Calculated properties

formula	symmetry	system	functional	remark	result
Al2Cu	I4/mcm	unsupported 1.12-nm-thick nanosheet with (101) faces, made, 18 atomic layers, both faces Al-terminated and cut 0.34 Å above the next Cu layer, with 4.3 F atoms/nm² adsorbed in an ordered layer on the top face, 300 K, current along [1-1-1], by projection on atomic spheres	r2SCAN	-	share of the ballistic conductance (layer 6 from the top, Al) 4.0 %; share of the ballistic conductance (layer 7 from the top, Al) 3.6 %; share of the ballistic conductance (layer 8 from the top, Cu) 10.7 %; share of the ballistic conductance (layer 9 from the top, Al) 4.6 %; share of the ballistic conductance (layer 10 from the top, Al) 4.3 %; share of the ballistic conductance (layer 11 from the top, Cu) 10.2 %
Al3Pd2	P-3m1	unsupported 0.44-nm-thick nanosheet with (10-10) faces, made, 4 atomic layers, both faces Al-terminated, 300 K, current along [1-210], by projection on atomic spheres	r2SCAN	very sensitive to the Fermi level	share of the ballistic conductance (layer 1 from the top, Al) 14.6 %; share of the ballistic conductance (layer 2 from the top, Al/Pd) 35.4 %
TiN	Fm-3m	unsupported 1.06-nm-thick nanosheet with (100) faces, made, 5 atomic layers, with 5.6 O atoms/nm² adsorbed in an ordered layer on the top face, 300 K, current along [011], by projection on atomic spheres	r2SCAN	partly reconstructed from the ideal cut	share of the ballistic conductance (on the adsorbed O) 0.1 %; share of the ballistic conductance (layer 1 from the top, Ti/N) 10.1 %; share of the ballistic conductance (layer 2 from the top, Ti/N) 18.1 %; share of the ballistic conductance (layer 3 from the top, Ti/N) 21.3 %; share of the ballistic conductance (layer 4 from the top, Ti/N) 26.8 %; share of the ballistic conductance (layer 5 from the top, Ti/N) 23.6 %
CoSi	P213	free-standing 1.75 nm thick (100) film, 32 atomic layers, both faces Co/Si-terminated and cut 0.87 Å above the next Co/Si layer, with 5.2 F atoms/nm² adsorbed in an ordered layer on the top face, 300 K, current along the more conductive in-plane <100> axis, by projection on atomic spheres	r2SCAN	magnetic here, unlike the bulk, perhaps spuriously; functionals differ widely on its moments	share of the ballistic conductance (layer 12 from the top, Co) 4.2 %; share of the ballistic conductance (layer 13 from the top, Co) 2.9 %; share of the ballistic conductance (layer 14 from the top, Si) 0.2 %; share of the ballistic conductance (layer 15 from the top, Si) 0.2 %; share of the ballistic conductance (layer 16 from the top, Co) 3.4 %; share of the ballistic conductance (layer 17 from the top, Co) 2.9 %